Computed values

Formula & System & Method & Remark & Core-level Ru 3d5/2 binding energy (from the Fermi level, calibrated to one measured line) [eV] & Core-level Ru 3d5/2 binding-energy shift (relative to the substrate's own line) [eV] & Initial-state part of the Ru 3d5/2 shift (relative to the substrate's own line) [eV] & Final-state (screening) part of the Ru 3d5/2 shift (relative to the substrate's own line) [eV] \\
\hline
Ru(0001) surface with a monolayer of hydrogen adsorbed at fcc hollow sites & surface Ru atom (bonded to 3 H and 9 Ru, and to C of the adsorbate; level with the adsorbate-free surface's top heavy atom) beside intact adsorbed 3-hexyne, surface concentration Γ = 0.99 nm⁻² & r2SCAN ΔSCF on r2SCAN+rVV10 geometries & its lab check passed, but had no case like this; at best metastable, as a reacted form is lower; a bond of the surface opens & 279.86 & -0.14 & -0.07 & -0.07 \\